formula	space group	system	method	remark	result	measured
Ti2V2CN	C2/m	(100) surface, 6.8 Å film	r²SCAN	doubtful	work function 3.76 eV	-
beta-Si3N4	P63/m	neutral N vacancy (site 2 of 2), 28-atom cell, N-rich	GGA-PBEsol	doubtful	formation energy 5.55 eV	-
tetragonal Ba2CuScO4	P4/mmm	neutral scandium self-interstitial, 32-atom supercell	GGA-PBEsol	-	largest shift of a host atom 0.863 Å	-
ordered Cs0.5Rb0.5AuSe	-	(010) film, around 11 Å in thickness, indices relative to the ordered structure's axes	GGA-PBEsol	-	electron affinity 2.61 eV	-
monoclinic ZnSiS3	Cc	(010) slab, t_film = 11.1 Å	GGA-PBEsol	-	ionization energy 6.02 eV	-
Hf4C3N	Pm-3m	Y substituting for Hf (next to 4 C and 2 N), 12.5% Y	LAK	-	density of states within about 0.4 eV of the Fermi level 0.128 states/eV per atom	-
tetragonal Ba2TaZrO6	P4/mmm	neutral vacancy on the barium sublattice, 30-atom supercell	GGA-PBEsol	-	density of states within about 0.4 eV of the Fermi level 0.095 states/eV per atom	-
B2 LaHg	-	-	GGA-PBE	-	lattice constant a 3.914 Å	a = 3.845 Å (CsCl type, 298 K)